Computed values

crystal, symmetry, functional, heat of formation [eV per atom], measured
Sr2TaN3, #63, DFT-r2SCAN, -1.31, -
La3AsTe3, #161, r2SCAN+rVV10, -1.88, -
Cu2AlTe3, Cmc21, DFT-PBEsol, -0.18, -
NbMoSi4, #123, r2SCAN+rVV10, -0.47, -
Ir2Si3, #194, DFT-r2SCAN, -0.57, -
HgZnGa3As3Se2, Cm, DFT-r2SCAN, -0.48, -
silicon monoarsenide (SiAs), #194, DFT-r2SCAN, -0.11, -
Mg23SnW7MoO48, #1, r2SCANh, -2.65, -
Li2PtSi, #216, DFT-r2SCAN, -0.70, -
Li2CdGeO4, #7, SCAN, -1.92, -
ScZr2C3, C2/m, DFT-PBEsol, -0.71, -
SrBe4O5, C2, HSEsol, -2.91, -
ZrSnO3, R-3, r2SCAN+rVV10, -2.70, -
BeGeAs2, #122, r2SCAN+rVV10, -0.24, -
Ba2AlNbO6, R-3m, DFT-r2SCAN, -3.20, -
Ga2Al2GeSb2Te, P21212, r2SCAN+rVV10, -0.22, -
Pt12Si5P, #123, DFT-r2SCAN, -0.69, -
Hf3Os2Hg2, #139, DFT-r2SCAN, -0.42, -
Ba2CdAs2, #36, DFT-r2SCAN, -1.16, -
SrVSi2O6, #15, DFT-r2SCAN, -3.00, -
Mg2PtO4, #74, B3LYP, -2.05, -
anhydrous magnesium sulfate (MgSO4), #88, DFT-r2SCAN, -1.99, MgSO4 (Cmcm): formation enthalpy -1284.9 kJ/mol (298 K)
Na2BiSbSe4, #10, r2SCAN+rVV10, -0.79, -
(C16H17ONSe)(C16H17O2N), #1, r2SCAN+D4, -0.09, -
Ca15GeSe6S10, #229, r2SCAN+rVV10, -2.28, -
NaCaMg4Cr4Si5O20(AsO4), #120, r2SCAN+U, -2.79, -
LiSn3, R-3m, DFT-r2SCAN, -0.12, -
Ba2MnNi2, #164, r2SCAN+rVV10, -0.03, -
Cs2K2MgIn2As4, #50, r2SCAN+rVV10, -0.65, -
Ho5Tm3Ir2Ga2, #216, DFT-r2SCAN, -0.68, -
NaSc12Zr9S24, #189, r2SCAN+rVV10, -1.98, -
TiNi5Pt5ZnAl8, #119, DFT-PBEsol, -0.77, -